{"formula": "Sr3ZrSi2O9", "sg": "P-3m1, trigonal", "xc": "r²SCAN", "shear modulus [GPa]": 127, "Young's modulus [GPa]": 314}